{"formula": "Ag5Sn", "sg": "C2", "xc": "r2SCAN meta-GGA", "reflectance (450 nm) [%]": 73, "reflectance (550 nm) [%]": 74, "reflectance (633 nm) [%]": 77, "reflectance (650 nm) [%]": 78}
{"formula": "TaVMo14", "sg": "Cmmm", "xc": "r2SCAN meta-GGA", "reflectance (450 nm) [%]": 59, "reflectance (550 nm) [%]": 59, "reflectance (633 nm) [%]": 60, "reflectance (650 nm) [%]": 61}
{"formula": "Y2Cu2Ga", "sg": "Immm", "xc": "r2SCAN meta-GGA", "reflectance (450 nm) [%]": 44, "reflectance (550 nm) [%]": 62, "reflectance (633 nm) [%]": 64, "reflectance (650 nm) [%]": 65}
{"formula": "ScMg2Au", "sg": "F-43m", "xc": "r2SCAN meta-GGA", "reflectance (450 nm) [%]": 38, "reflectance (550 nm) [%]": 42, "reflectance (633 nm) [%]": 49, "reflectance (650 nm) [%]": 50}
{"formula": "Au2HfAl", "sg": "Fm-3m", "xc": "r2SCAN meta-GGA", "reflectance (450 nm) [%]": 46, "reflectance (550 nm) [%]": 59, "reflectance (633 nm) [%]": 61, "reflectance (650 nm) [%]": 61}
{"formula": "V5W7", "sg": "C2/m", "xc": "r2SCAN meta-GGA", "reflectance (450 nm) [%]": 55, "reflectance (550 nm) [%]": 55, "reflectance (633 nm) [%]": 58, "reflectance (650 nm) [%]": 58}
{"formula": "HfNbSi2", "sg": "Pmc21", "xc": "r2SCAN meta-GGA", "reflectance (450 nm) [%]": 47, "reflectance (550 nm) [%]": 49, "reflectance (633 nm) [%]": 54, "reflectance (650 nm) [%]": 55}
{"formula": "NbWSeS3", "sg": "Pm", "xc": "r2SCAN+rVV10", "reflectance (450 nm) [%]": 37, "reflectance (550 nm) [%]": 35, "reflectance (633 nm) [%]": 30, "reflectance (650 nm) [%]": 30}
{"formula": "Ba2PdAu7", "sg": "P-4m2", "xc": "r2SCAN meta-GGA", "reflectance (450 nm) [%]": 41, "reflectance (550 nm) [%]": 46, "reflectance (633 nm) [%]": 49, "reflectance (650 nm) [%]": 50}
{"formula": "Sr2Pt2In", "sg": "Immm", "xc": "r2SCAN meta-GGA", "reflectance (450 nm) [%]": 38, "reflectance (550 nm) [%]": 50, "reflectance (633 nm) [%]": 51, "reflectance (650 nm) [%]": 51}
{"formula": "tetragonal TiBe12", "xc": "r2SCAN meta-GGA", "reflectance (450 nm) [%]": 48, "reflectance (550 nm) [%]": 50, "reflectance (633 nm) [%]": 53, "reflectance (650 nm) [%]": 53}
{"formula": "Sc4SbN3", "sg": "P63/mmc", "xc": "r2SCAN meta-GGA", "reflectance (450 nm) [%]": 21, "reflectance (550 nm) [%]": 38, "reflectance (633 nm) [%]": 53, "reflectance (650 nm) [%]": 56}
{"formula": "TiCu7Al5", "sg": "Imm2", "xc": "r2SCAN meta-GGA", "reflectance (450 nm) [%]": 56, "reflectance (550 nm) [%]": 56, "reflectance (633 nm) [%]": 60, "reflectance (650 nm) [%]": 61}
{"formula": "Ca2Au7In", "sg": "P-4m2", "xc": "r2SCAN meta-GGA", "reflectance (450 nm) [%]": 46, "reflectance (550 nm) [%]": 58, "reflectance (633 nm) [%]": 66, "reflectance (650 nm) [%]": 67}
{"formula": "Mg3Ir2PtIn3", "sg": "P-62m", "xc": "r2SCAN meta-GGA", "reflectance (450 nm) [%]": 40, "reflectance (550 nm) [%]": 51, "reflectance (633 nm) [%]": 53, "reflectance (650 nm) [%]": 55}
{"formula": "YHfZn4", "sg": "Pmmm", "xc": "r2SCAN meta-GGA", "reflectance (450 nm) [%]": 37, "reflectance (550 nm) [%]": 48, "reflectance (633 nm) [%]": 55, "reflectance (650 nm) [%]": 56}
{"formula": "CaYIn4", "sg": "Pmmm", "xc": "r2SCAN meta-GGA", "reflectance (450 nm) [%]": 59, "reflectance (550 nm) [%]": 62, "reflectance (633 nm) [%]": 63, "reflectance (650 nm) [%]": 62}
{"formula": "RhIr6Pt", "sg": "P4/mmm", "xc": "r2SCAN meta-GGA", "reflectance (450 nm) [%]": 77, "reflectance (550 nm) [%]": 75, "reflectance (633 nm) [%]": 77, "reflectance (650 nm) [%]": 77}
{"formula": "AgAu7In2Sb2", "sg": "C2/m", "xc": "r2SCAN meta-GGA", "reflectance (450 nm) [%]": 70, "reflectance (550 nm) [%]": 78, "reflectance (633 nm) [%]": 81, "reflectance (650 nm) [%]": 81}
{"formula": "Ti5CoNi4", "sg": "P4/mmm", "xc": "r2SCAN meta-GGA", "reflectance (450 nm) [%]": 50, "reflectance (550 nm) [%]": 42, "reflectance (633 nm) [%]": 38, "reflectance (650 nm) [%]": 38}
{"formula": "Sc4IrAg3", "sg": "R-3m", "xc": "r2SCAN meta-GGA", "reflectance (450 nm) [%]": 32, "reflectance (550 nm) [%]": 39, "reflectance (633 nm) [%]": 49, "reflectance (650 nm) [%]": 51}
{"formula": "Sc2HfRh", "sg": "Cmcm", "xc": "r2SCAN meta-GGA", "reflectance (450 nm) [%]": 47, "reflectance (550 nm) [%]": 52, "reflectance (633 nm) [%]": 54, "reflectance (650 nm) [%]": 54}
{"formula": "Sr2Cu4AgGe3", "sg": "P-4m2", "xc": "r2SCAN meta-GGA", "reflectance (450 nm) [%]": 49, "reflectance (550 nm) [%]": 54, "reflectance (633 nm) [%]": 60, "reflectance (650 nm) [%]": 60}
{"formula": "TiZnAl", "sg": "P-6m2", "xc": "r2SCAN meta-GGA", "reflectance (450 nm) [%]": 41, "reflectance (550 nm) [%]": 42, "reflectance (633 nm) [%]": 47, "reflectance (650 nm) [%]": 48}
{"formula": "Hf10Ge7", "sg": "P-31m", "xc": "r2SCAN meta-GGA", "reflectance (450 nm) [%]": 46, "reflectance (550 nm) [%]": 46, "reflectance (633 nm) [%]": 47, "reflectance (650 nm) [%]": 47}
{"formula": "Y2Pd5Ag", "sg": "Pbam", "xc": "r2SCAN meta-GGA", "reflectance (450 nm) [%]": 57, "reflectance (550 nm) [%]": 54, "reflectance (633 nm) [%]": 52, "reflectance (650 nm) [%]": 52}
{"formula": "RhPt7B3", "sg": "Cm", "xc": "r2SCAN meta-GGA", "reflectance (450 nm) [%]": 53, "reflectance (550 nm) [%]": 56, "reflectance (633 nm) [%]": 59, "reflectance (650 nm) [%]": 59}
{"formula": "IrHgIn3", "sg": "Pm-3m", "xc": "r2SCAN meta-GGA", "reflectance (450 nm) [%]": 55, "reflectance (550 nm) [%]": 50, "reflectance (633 nm) [%]": 44, "reflectance (650 nm) [%]": 44}
{"formula": "ordered Ba0.5Ca0.5Si", "sg": "Amm2", "xc": "r2SCAN meta-GGA", "reflectance (450 nm) [%]": 41, "reflectance (550 nm) [%]": 40, "reflectance (633 nm) [%]": 38, "reflectance (650 nm) [%]": 37}
{"formula": "Ba2PtGe3", "sg": "Fmmm", "xc": "r2SCAN meta-GGA", "reflectance (450 nm) [%]": 40, "reflectance (550 nm) [%]": 36, "reflectance (633 nm) [%]": 40, "reflectance (650 nm) [%]": 40}
{"formula": "Ti3GeN", "sg": "Cmcm", "xc": "r2SCAN meta-GGA", "reflectance (450 nm) [%]": 45, "reflectance (550 nm) [%]": 47, "reflectance (633 nm) [%]": 52, "reflectance (650 nm) [%]": 53}
{"formula": "BiMgO3", "sg": "Pnma", "xc": "r2SCAN meta-GGA", "reflectance (450 nm) [%]": 22, "reflectance (550 nm) [%]": 23, "reflectance (633 nm) [%]": 21, "reflectance (650 nm) [%]": 20}